Calculated properties

We ran r²SCAN on PaRu2Ga (space group Fm-3m) and found that its volume per atom is 17.1 A^3/atom.
When Al4CO4 (space group Cc) is calculated with r²SCAN, the shear modulus of elasticity is 76.6 GPa and the E-modulus is 194 GPa.